DFT results

Experimentally, VPt3 (Pm-3m) has a saturation moment per atom of 0.0253 μB (Cu3Au type, atomically ordered).
Task: estimate the LAK result for VPt3 [Pm-3m] (remark: doubtful).
Answer: magnetization M 0.36 Bohr magnetons per atom